Simulation summary

Formula, Space group, Case, Functional, N(E) within ~0.4 eV of E_F [states/eV per atom]
GeSi2Sn, Pmm2, "As_Sn (next to 2 Ge and 2 Sn), on 1 of 8 sublattice sites", r2SCAN+SOC, 0.155